one-shot HSE06 on r2SCAN+rVV10 orbitals and geometries predicts that an unsupported (100) nanosheet comprising 6 cationic layers of m-HfO2 (P21/c) (with 4 H2O taken up on each face per 27 Å² cell) (remark: this method missed its lab check; some molecules are loosely bound and turn easily; sensitive to the arrangement of H; the k-mesh can miss a band edge) has an IP (bulk VBM, average of both sides) of 8.48 eV.
one-shot HSE06 on r2SCAN+rVV10 orbitals and geometries predicts that a free-standing (100) film of 6 cation layers cut from polar orthorhombic (Pca21) Hf0.5Zr0.5O2 (polar axis c, Hf and Zr in alternate planes, 1×2 cell, bare) (remark: not checked against measurements; the k-mesh can miss a band edge) has an ionization energy at the positive polar face of 8.16 eV, an E_vac − E_VBM at the negative polar surface of 8.35 eV, an electron affinity of the positive polar surface of 3.04 eV, an EA (negative polar face) of 3.23 eV and a calculated band gap (counting any surface states) of 5.12 eV.
r2SCAN+rVV10 gives a freestanding ZrO2 membrane with (100) faces and 5 cation layers, derived from the tetragonal P42/nmc polymorph (indexed on a 3.6 × 3.6 × 5.2 Å cell, bare) (remark: not checked against measurements; the k-mesh can miss a band edge) an ionisation energy (mean of both faces) of 5.45 eV, a χ (mean of both faces) of 1.86 eV and a calculated band gap (counting any surface states) of 3.59 eV.
one-shot HSE06 on r2SCAN+rVV10 orbitals and geometries gives a substrate-free brookite-type TiO2 film ((001) orientation, 6 cation layers) (indexed on a 9.2 × 5.4 × 5.1 Å cell, with 7 H2O taken up on each face per 50 Å² cell) (remark: this method missed its lab check; some molecules are loosely bound and turn easily; sensitive to the arrangement of H; the k-mesh can miss a band edge) an IP (bulk VBM, average of both sides) of 7.54 eV.